Simulation summary

AgKSiAs2 [Cmme] | r²SCAN+rVV10 | E_hull 75 meV per atom | cohesive energy 3.27 eV per atom | ρ_calc 4.01 g/cm^3
SnRu6La12 [Im-3] | r²SCAN | EFG V_zz (La) -12.3 ×10²¹ V/m² | asymmetry parameter of the electric field gradient at La 0.32 | La quadrupolar coupling constant C_Q (absolute value) 61.4 MHz | highest-frequency La NQR line 13.0 MHz | EFG V_zz (Ru) 6.06 ×10²¹ V/m² | asymmetry parameter of the electric field gradient at Ru 0.81
SnTi2Zn2O7 [Cmcm] | r²SCAN | occupation n_3d per Zn atom 9.9 | occupied Zn 3d band center relative to the valence band maximum -5.27 eV | occupation n_3d per Ti atom 2.1 | occupied Ti 3d band center relative to the valence band maximum -3.82 eV | occupation n_5s per Sn atom 1.7 | occupied Sn 5s band center relative to the valence band maximum -3.76 eV
RbTlMoO4 [P21/m] | r²SCAN | b-axis hole effective mass 0.62 m_0 | effective hole mass along a direction 5° from the a axis 2.4 m_0 | effective hole mass along a direction tilted 5° from the normal to the a–b plane 13 m_0
Sc6CoGa5 [Cmmm] | r²SCAN | average partial charge on scandium by Bader partitioning 1.41 e | average partial charge on cobalt by Bader partitioning -1.23 e | average partial charge on gallium by Bader partitioning -1.44 e
YRhPdSn [F-43m] | r²SCAN | shortest Rh–Sn bond length 2.89 Å | shortest Y–Pd bond length 2.89 Å | shortest Y–Rh bond length 2.89 Å
CuPt2Mg3Y3 [P-62m] | r²SCAN | average volume per atom 21 Å^3/atom
ZnPd6La2 [P-3m1] | r²SCAN | real part of the dielectric constant at a wavelength of 633 nm 6.3 | optical dielectric constant (imaginary part, 633 nm) 21